First-principles data

Task: estimate the r2SCAN meta-GGA result for substitutional Ti (Ti_Ir) in Ir (Fm-3m, No. 225) (108-site supercell).
Answer: magnetic moment of Ti 0.00 μB

Q: What does r²SCAN+rVV10 give for BH3 adsorption on Si(100)-2×1 with a single H on each atom of every dimer (coverage 0.85 per nm², intact) (remark: not checked against measurements)?
A: The adsorption energy (against half a free B2H6 molecule) is 0.22 eV.

Q: What does r²SCAN ΔSCF on r²SCAN+rVV10 geometries give for a surface Si atom (bonded to 2 F and 2 O; 1.3 Å below the surface's top heavy atom; one of 7 alike) of α-quartz SiO2(0001) with 9.7 F per nm² (remark: its lab check passed, but had no case like this)?
A: The core-level Si 2p3/2 binding energy (from the vacuum level, calibrated to one measured line) is 110.36 eV, the core-level Si 2p3/2 binding-energy shift (relative to the substrate's own line) is 0.68 eV, the initial-state part of the Si 2p3/2 shift (relative to the substrate's own line) is 0.13 eV and the final-state (screening) part of the Si 2p3/2 shift (relative to the substrate's own line) is 0.55 eV.

Task: estimate the r²SCAN with a full core hole result for an O atom (neighbours Zn at 2.00 Å (which has 3 O), In at 2.06 Å (5 O), In at 2.11 Å (5 O); 2.92 Å from the defect) at an O vacancy (charge 0; the missing O was bonded to 3 In and 1 Zn; nearest metals Zn at 1.8 Å, In at 1.9 Å, In at 2.1 Å, In at 2.2 Å and In at 3.6 Å) in amorphous In-Ga-Zn oxide (In:Ga:Zn = 2:1:1) (1 eV broadening, energy scale calibrated to ZnO's measured peak) (remark: such values missed their lab check; a learned potential made the glass; includes a lasting rearrangement of the glass).
Answer: peak energy of the O K-edge absorption (5th of 5 peaks) 545.3 eV